Simulation summary

Au2TaSbO6 [C2/m] | SCAN | heat of formation -1.47 eV per atom